Calculated properties

According to PET-MAD-S 1.6 (machine-learned potential), Ge3S2Te (P-3m1) has a B0 of 59 GPa.

At the SevenNet-0 (machine-learned potential) level, BiInY2O7 (Ama2) shows a B0 of 143 GPa.

At the AM05 level, Ir4Zr3HfAs4 (P-43m) shows a B0 of 175 GPa.

At the PET-OMat-S (machine-learned potential) level, Zn2Pt3NiLa4 (Cm) shows a B0 of 81 GPa.